Q: What does SCAN give for BAl2PAs2 (space group P3m1)?
A: The CBM effective mass is 0.15 m₀.

Q: What does MACE-MPA-0 (machine-learned potential) give for cubic BP (-1% uniaxial strain along [111])?
A: The ΔE vs. the undeformed cell is 1.240 meV per atom and the uniaxial stress σ (positive in tension) is -3.432 GPa.

Task: estimate the PBE result for A15 Nb3Ga.
Answer: N(E) within ~0.4 eV of EF 1.267 states/eV per atom

Task: estimate the LDA result for GeSi7 (space group P3m1).
Answer: calculated bandgap 0.24 eV